First-principles data

Calculations on a neutral Si atom on Ga's site in clean GaAs(110), strained by −3.0% in its plane (1.27 nm² cell) with r2SCAN+rVV10 yield an avg. Si-host bond length (top atomic layer) of 2.36 Å, an average silicon–host bond length (silicon in the second atomic layer) of 2.37 Å, a mean distance from Si in the third atomic layer to its bonded host neighbours of 2.36 Å, a fourth-layer mean Si–host bond length of 2.36 Å and a mean Si-host bond distance (Si in the 6th atomic layer) of 2.38 Å. Calculations on the aqueous oxidation of the Si-B bond of SiF3-BH3⁻ (a cluster model of boron-doped silicon) by peracetic acid (3 additional explicit water molecules, 1 M etchant, single-step oxidation, alternative to the lowest pathway found) with ωB97M-V/SMD//B3LYP-D4 (remark: this method missed its lab check) yield an overall free-energy barrier ΔG‡ (25 °C, largest climb from the reactants or any earlier minimum) of 118.2 kJ mol⁻¹. Calculations on the reaction AlH(Me-amd)* → AlH* + Me-amd* on Al/Cu-terminated η2-CuAl(001) (axes b < c < a) (Me-amd: N,N'-dimethylacetamidinate) with r2SCAN+rVV10//rev-vdW-DF2 (remark: this method puts whole depositions too far uphill) yield a reaction energy E<sub>rxn</sub>, non-interacting separate adsorbates of 0.19 eV. With r2SCAN molecular dynamics, we obtain for one impact of a neutral 25 eV F atom on amorphous SiO<sub>2</sub> with fluorine, reconstructed (perpendicular impact, aimed 0.56 Å laterally from a F atom lying 1.4 Å beneath the top and 0.92 Å from a Si atom 2.3 Å beneath the top, 0 K slab) (remark: not checked against measurements; the slab is thin for this impact; one trajectory, not a mean; a learned potential made the glass) a kinetic energy of the O ejected from the back of 0.84 eV and an exit angle of the O ejected from the back (from the normal) of 44 degrees. Calculations on the (Ti<sub>In</sub> + O<sub>i</sub>) complex in bixbyite indium oxide (charge +2, spin 1/2, on the In site with 6 O at a mean 2.19 Å, about C1 symmetry, nucleus: In with 6 O at 2.13 to 2.24 Å, 4.94 Å from the atom with the most spin) with r2SCAN on HSE06 geometries yield a spin density integrated over the atom's Voronoi cell of 0.000 electrons. Calculations on Bi on Si's site in β-Si3N4 (space group P63/m) (charge -2, spin 1/2, about Cs symmetry, nucleus: Si with 4 N at 1.71 to 1.74 Å, 5.66 Å from the atom with the most spin, mean of 2 alike) with HSE06 (remark: the isotropic part lacks core polarization) yield a Fermi-contact hyperfine coupling a for silicon-29 of -3.42 MHz and an axial component b of the ²⁹Si hyperfine tensor (A∥ = a + 2b) of -0.18 MHz. With r2SCAN, we obtain for vacancy-assisted Sc migration in hexagonal ruthenium (space group P6<sub>3</sub>/mmc) (occupying the Ru lattice site, associated with a missing Ru atom) a Bader charge on Sc in the most stable configuration of 1.51 e, a local magnetic moment on Sc in the most stable configuration of 0 Bohr magnetons, a ground-state relaxation volume of 0.8 Å^3 and a d<sub>min</sub>(Sc-Ru) in the lowest-energy configuration of 2.62 Å. Calculations on Al substituting for Si at the (131) twin boundary in C54 TiSi2 (2.74 solute atoms per nm², with a the shortest axis and c the longest) with LAK + Landauer transport (remark: the same calculation in r2SCAN missed its lab check on pure metals' clean boundaries; may not be converged) yield a solute-induced increase in specific grain boundary resistance of -0.36 fΩ m², a specific resistance of 1.55 fΩ m², an average probability of electron reflection of 49.4 % and a specific Landauer conductance (per unit area) of 0.3181 ×10¹⁵ S/m². With r2SCAN, we obtain for N_As at the B core of the 30° Shockley partial dislocation in cubic boron arsenide (space group F-43m) (Burgers vector 1/6⟨112⟩, line along ⟨110⟩, glide plane (111), core structure: glide set, with its core atoms paired along the line, one defect per 13.5 Å of line) a shortest bond length of N at the dislocation core in the 0 charge state of 1.65 Å, a Löwdin Q(N), core site, charge state 0 of -0.29 e, a distance r from the core center, most stable site, charge state 0 of 5.2 Å and a ΔV/V (Voronoi) of its most favorable site in the clean core (q = 0) of -3.6 %. With r2SCAN, we obtain for a Ga atom (bonded to 4 O; 1.74 Å from the defect) at an O vacancy with one H 3.4 Å away (charge +1; as H on metal; the missing O was bonded to 2 Ga and 1 Zn; the metals nearest to the vacant site are Ga at 1.7 Å, Ga at 2.0 Å, Zn at 2.1 Å, Ga at 3.3 Å and Zn at 3.4 Å) in a-Ga-Zn-O (cation ratio Ga:Zn = 2:1) (remark: not checked against measurements; a learned potential made the glass; without the cell's charged background, about 0.2 eV higher per unit of positive charge; with the core hole its sign may differ) an initial-state Ga 1s core-level binding energy shift relative to the Ga average in the defect-free film of 0.44 eV and a defect-induced initial-state shift in the Ga 1s binding energy of the same atom of 0.14 eV. Calculations on the reaction Sc* + 3 F* + 2 HNMe2(g) → Sc vacancy + ScF(NMe2)2(g) + 2 HF(g) at a top Sc atom (originally bonded to 6 F) on hexacoordinate site on the (100) face of ScF<sub>3</sub> (periodic surface cell, 1.62 nm² in area) with HSE06-D3(BJ)//r2SCAN+rVV10 (remark: r2SCAN+rVV10 missed its lab check on which materials etch; includes a rearrangement of the surface; the vacancy's form may be peculiar to r2SCAN+rVV10) yield an energy of the overall reaction per atom removed of 7.56 eV. Calculations on the reaction Co(iPr-amd)2(g) + 2 SiH2Cl2(g) → CoSi2(s) + 2 CH3CH(CH3)NCCH2(g) + 2 CH3CN(g) + C2H4(g) + 3 H2(g) + 4 HCl(g) (iPr-amd: N,N'-diisopropylacetamidinate) with rev-vdW-DF2 (remark: this method missed its lab check, putting depositions too far uphill) yield a reaction energy (electronic) of 7.61 eV, a Gibbs reaction energy at 200 °C, all gases at 1 bar each of 0.09 eV, a Gibbs reaction energy at 300 °C, all gases at 1 bar each of -1.24 eV and a Gibbs reaction energy at 400 °C, all gases at 1 bar each of -2.58 eV.